Simulation summary

Compound & System & Functional & Remark & Ga 1s BE shift (initial state only) vs. mean Ga BE of the defect-free film [eV] & Defect-induced initial-state shift in the Ga 1s binding energy of the same atom [eV] \\
\hline
a-In–Ga–Zn–O with cation ratio In:Ga:Zn = 1:1:4 & Ga atom (bonded to 4 O; to 5 O without the defect; 1.98 Å from the defect) at an O vacancy (charge +2; the missing O was bonded to 1 In, 1 Ga and 2 Zn; nearest metals Ga at 2.0 Å, Zn at 2.1 Å, Zn at 2.6 Å, In at 2.7 Å and Zn at 3.2 Å) & r²SCAN & not checked against measurements; a learned potential made the glass; includes a lasting rearrangement of the glass; without the cell's charged background, about 0.2 eV higher per unit of positive charge; with the core hole its sign may differ & 0.22 & 0.10 \\
amorphous InGaZnO$_4$ with a low mass density of 4.75 g cm⁻³ & Ga atom (neighbours O at 1.79, 1.81, 1.84 and 1.84 Å; nearest metal In at 2.97 Å; 2.38 Å from the defect) at interstitial H (charge +1; as a hydroxyl; nearest metals Ga at 2.4 Å, Zn at 2.6 Å, Ga at 3.2 Å, In at 3.2 Å and Ga at 3.4 Å) & r²SCAN & not checked against measurements; a learned potential made the glass; includes a lasting rearrangement of the glass; without the cell's charged background, about 0.2 eV higher per unit of positive charge; with the core hole its sign may differ & -0.29 & 0.41 \\
a-In–Ga–Zn–O with cation ratio In:Ga:Zn = 1:2:1 & Ga atom (bonded to 4 O; 3.19 Å from the defect) at interstitial H (charge -1; as H on metal; nearest metals In at 1.8 Å, Ga at 2.2 Å, Ga at 2.7 Å, Zn at 3.1 Å and In at 3.1 Å) & r²SCAN & not checked against measurements; a learned potential made the glass; usually not the lowest form at this charge; without the cell's charged background, about 0.2 eV higher per unit of positive charge; with the core hole its sign may differ & 0.16 & 0.06 \\
amorphous Ga2O3 & Ga atom (bonded to 5 O; 3.72 Å from the defect) at interstitial H (charge -1; as H on metal; nearest metals Ga at 1.6 Å, Ga at 2.0 Å, Ga at 2.7 Å, Ga at 2.8 Å and Ga at 3.2 Å) & r²SCAN & not checked against measurements; a learned potential made the glass; usually not the lowest form at this charge; without the cell's charged background, about 0.2 eV higher per unit of positive charge; with the core hole its sign may differ & -0.40 & -0.25 \\
amorphous Ga-Zn-O with Ga:Zn = 5:1 & Ga atom (neighbours O at 1.88, 1.93, 1.93 and 2.14 Å; H at 1.55 Å; nearest metal Ga at 2.88 Å; 1.55 Å from the defect) at an O vacancy holding one H (charge -1; as H on metal; the missing O was bonded to 3 Ga; nearest metals Ga at 1.6 Å, Ga at 1.8 Å, Ga at 2.1 Å, Ga at 3.4 Å and Ga at 3.4 Å) & r²SCAN & not checked against measurements; a learned potential made the glass; metals trap two of the electrons, and in HSE06 such forms are almost never as stable as charge +1; without the cell's charged background, about 0.2 eV higher per unit of positive charge; with the core hole its sign may differ & -0.49 & -0.34 \\
a-In–Ga–Zn–O with cation ratio In:Ga:Zn = 1:3:2 & Ga atom (neighbours O at 1.86, 1.87, 1.91, 1.92 and 2.10 Å; nearest metal Ga at 2.80 Å; 2.49 Å from the defect) at interstitial H (charge +1; as a hydroxyl; nearest metals Ga at 2.5 Å, In at 2.6 Å, Zn at 2.7 Å, Ga at 2.9 Å and Ga at 3.3 Å) & r²SCAN & not checked against measurements; a learned potential made the glass; without the cell's charged background, about 0.2 eV higher per unit of positive charge; with the core hole its sign may differ & -0.06 & 0.46 \\
a-In–Ga–Zn–O with cation ratio In:Ga:Zn = 1:1:2 & Ga atom (bonded to 4 O; 3.20 Å from the defect) at interstitial H (charge -1; as H on metal; nearest metals Zn at 1.7 Å, Zn at 1.7 Å, Ga at 2.5 Å, Zn at 3.0 Å and Ga at 3.2 Å) & r²SCAN & not checked against measurements; a learned potential made the glass; usually not the lowest form at this charge; without the cell's charged background, about 0.2 eV higher per unit of positive charge; with the core hole its sign may differ & 0.25 & -0.03 \\
amorphous In-Ga oxide (In:Ga = 1:2) & Ga atom (bonded to 4 O; 3.31 Å from the defect) at an O vacancy (charge 0; the missing O was bonded to 4 Ga; nearest metals Ga at 1.8 Å, Ga at 2.1 Å, Ga at 2.3 Å, Ga at 2.3 Å and Ga at 3.2 Å) & r²SCAN & not checked against measurements; a learned potential made the glass; with the core hole its sign may differ & 0.30 & 0.14 \\
amorphous Ga-Zn-O with Ga:Zn = 1:5 & Ga atom (with a share of the trapped electrons; neighbours O at 1.82, 1.88 and 1.89 Å; nearest metal Ga at 2.59 Å; 1.58 Å from the defect) at an O vacancy (charge 0; the missing O was bonded to 2 Ga and 1 Zn; nearest metals Ga at 1.4 Å, Ga at 1.6 Å, Zn at 1.7 Å, Zn at 3.3 Å and Zn at 3.4 Å) & r²SCAN & not checked against measurements; a learned potential made the glass; with the core hole its sign may differ & 0.52 & 0.49 \\
amorphous Ga-Zn-O with Ga:Zn = 2:1 & Ga atom (bonded to 4 O; 3.34 Å from the defect) at an O vacancy (charge 0; the missing O was bonded to 2 Ga and 1 Zn; nearest metals Ga at 1.5 Å, Ga at 1.7 Å, Zn at 2.2 Å, Ga at 3.2 Å and Ga at 3.3 Å) & r²SCAN & not checked against measurements; a learned potential made the glass; with the core hole its sign may differ & -0.14 & -0.09 \\
amorphous In-Ga-Zn oxide (In:Ga:Zn = 3:1:1) & Ga atom (neighbours O at 1.88, 1.90, 1.93 and 2.03 Å; H at 1.66 Å; nearest metal Zn at 2.89 Å; 1.66 Å from the defect) at an O vacancy holding two H (charge 0; as two H on metals; the missing O was bonded to 3 In and 1 Ga; nearest metals Ga at 1.8 Å, In at 2.3 Å, In at 2.7 Å, In at 2.7 Å and In at 3.4 Å) & r²SCAN & not checked against measurements; a learned potential made the glass; with the core hole its sign may differ & 0.06 & -0.01 \\
amorphous In-Ga oxide (In:Ga = 2:1) & Ga atom (bonded to 4 O; 1.91 Å from the defect) at an O vacancy holding one H (charge +1; as H on metal; the missing O was bonded to 2 In and 1 Ga; nearest metals Ga at 1.9 Å, In at 2.0 Å, In at 2.1 Å, Ga at 3.4 Å and In at 3.6 Å) & r²SCAN & not checked against measurements; a learned potential made the glass; without the cell's charged background, about 0.2 eV higher per unit of positive charge; with the core hole its sign may differ & 0.07 & 0.41 \\
a-In–Ga–Zn–O with cation ratio In:Ga:Zn = 4:2:3 & Ga atom (bonded to 4 O; 3.96 Å from the defect) at interstitial H (charge -1; as a hydroxyl; nearest metals Zn at 2.3 Å, Zn at 2.3 Å, Zn at 2.5 Å, In at 2.7 Å and In at 3.1 Å) & r²SCAN & not checked against measurements; a learned potential made the glass; it may ionize in a larger cell; metals trap two of the electrons, and in HSE06 such forms are almost never as stable as charge +1; without the cell's charged background, about 0.2 eV higher per unit of positive charge; with the core hole its sign may differ & -0.02 & -0.02 \\
amorphous In-Ga-O with In:Ga = 1:1 & Ga atom (neighbours O at 1.89, 1.90, 1.92 and 2.05 Å; H at 1.71 Å; nearest metal Ga at 3.09 Å; 1.71 Å from the defect) at interstitial H (charge -1; as H on metal; nearest metals Ga at 1.7 Å, In at 2.0 Å, Ga at 3.3 Å, In at 3.3 Å and In at 3.4 Å) & r²SCAN & not checked against measurements; a learned potential made the glass; usually not the lowest form at this charge; without the cell's charged background, about 0.2 eV higher per unit of positive charge; with the core hole its sign may differ & 0.14 & -0.20 \\
a-In–Ga–Zn–O with cation ratio In:Ga:Zn = 3:2:1 & Ga atom (neighbours O at 1.82, 1.85, 1.85 and 1.86 Å; nearest metal Ga at 2.90 Å; 2.41 Å from the defect) at interstitial H (charge +1; as a hydroxyl; nearest metals Ga at 2.4 Å, Zn at 2.5 Å, Ga at 3.1 Å, In at 3.2 Å and Zn at 3.7 Å) & r²SCAN & not checked against measurements; a learned potential made the glass; without the cell's charged background, about 0.2 eV higher per unit of positive charge; with the core hole its sign may differ & 0.29 & 0.32 \\
amorphous In-Ga-O with In:Ga = 3:1 & Ga atom (bonded to 5 O; 3.76 Å from the defect) at interstitial H (charge +1; as a hydroxyl; nearest metals In at 2.8 Å, Ga at 2.9 Å, In at 2.9 Å, In at 3.1 Å and In at 3.1 Å) & r²SCAN & not checked against measurements; a learned potential made the glass; includes a lasting rearrangement of the glass; without the cell's charged background, about 0.2 eV higher per unit of positive charge; with the core hole its sign may differ & -0.24 & -0.04 \\
amorphous In-Ga-Zn oxide (In:Ga:Zn = 5:1:6) & Ga atom (bonded to 5 O; to 4 O without the defect; 2.53 Å from the defect) at interstitial H (charge -1; as a hydroxyl; nearest metals Zn at 2.4 Å, Ga at 2.5 Å, Zn at 2.6 Å, In at 2.8 Å and In at 3.0 Å) & r²SCAN & not checked against measurements; a learned potential made the glass; it may ionize in a larger cell; metals trap two of the electrons, and in HSE06 such forms are almost never as stable as charge +1; without the cell's charged background, about 0.2 eV higher per unit of positive charge; with the core hole its sign may differ & -0.05 & -0.25 \\
a-In–Ga–Zn–O with cation ratio In:Ga:Zn = 2:2:1 & Ga atom (bonded to 6 O; to 5 O without the defect; 2.44 Å from the defect) at interstitial H (charge +1; as a hydroxyl; nearest metals Ga at 2.3 Å, Ga at 2.4 Å, Ga at 2.6 Å, Zn at 2.7 Å and In at 2.7 Å) & r²SCAN & not checked against measurements; a learned potential made the glass; without the cell's charged background, about 0.2 eV higher per unit of positive charge; with the core hole its sign may differ & -0.10 & -0.12 \\
amorphous In-Ga-Zn oxide (In:Ga:Zn = 5:1:3) & Ga atom (bonded to 5 O; 3.91 Å from the defect) at an O vacancy holding one H (charge +1; as H on metal; the missing O was bonded to 3 In and 1 Zn; nearest metals In at 1.9 Å, In at 2.5 Å, In at 2.5 Å, Zn at 2.6 Å and In at 3.3 Å) & r²SCAN & not checked against measurements; a learned potential made the glass; includes a lasting rearrangement of the glass; without the cell's charged background, about 0.2 eV higher per unit of positive charge; with the core hole its sign may differ & 0.08 & 0.01 \\
a-In–Ga–Zn–O with cation ratio In:Ga:Zn = 2:3:1 & Ga atom (bonded to 5 O; 2.93 Å from the defect) at an O vacancy holding two H (charge 0; as two H on metals; the missing O was bonded to 2 In, 1 Ga and 1 Zn; nearest metals In at 1.8 Å, Ga at 2.1 Å, Zn at 2.4 Å, In at 2.4 Å and In at 3.4 Å) & r²SCAN & not checked against measurements; a learned potential made the glass; with the core hole its sign may differ & 0.27 & -0.04 \\
amorphous Ga-Zn-O with Ga:Zn = 1:1 & Ga atom (bonded to 4 O; 2.98 Å from the defect) at interstitial H (charge -1; as H on metal; nearest metals Ga at 1.6 Å, Zn at 2.4 Å, Ga at 3.0 Å, Ga at 3.2 Å and Zn at 3.3 Å) & r²SCAN & not checked against measurements; a learned potential made the glass; usually not the lowest form at this charge; without the cell's charged background, about 0.2 eV higher per unit of positive charge; with the core hole its sign may differ & -0.34 & 0.02 \\
a-In–Ga–Zn–O with cation ratio In:Ga:Zn = 2:1:2 & Ga atom (bonded to 4 O; 1.81 Å from the defect) at an O vacancy (charge +2; the missing O was bonded to 1 Ga and 3 Zn; nearest metals Ga at 1.8 Å, Zn at 2.0 Å, Zn at 2.2 Å, Zn at 2.7 Å and In at 3.6 Å) & r²SCAN & not checked against measurements; a learned potential made the glass; without the cell's charged background, about 0.2 eV higher per unit of positive charge; with the core hole its sign may differ & 0.00 & 0.30 \\